formula & space group & system & theory & remark & (0/-1) acceptor level above the valence band [eV] & (0/-1) acceptor level below the conduction band [eV] \\
\hline
monoclinic HfO$_{2}$ & No. 14 & Hf-site Hg, net spin 0 μB at charge 0 and 1 μB at charge -1 & HISS & this method missed its lab check & 1.99 & 4.58 \\